[LDA+U] MnO8Sr3V (space group R3m, #160): magnetic moment per atom = 0.15 Bohr magnetons per atom
[PBE+U] Ca3NiO9Ta2 (space group P-3m1, #164): magnetic moment per atom = 0.13 Bohr magnetons per atom
[PBE+U] CaCr3V4O12 (space group P-1): magnetic moment per atom = 0.80 Bohr magnetons per atom
[PBE] Cd4Fe2Se3Te3 (space group Pm, #6): magnetic moment per atom = 0.66 Bohr magnetons per atom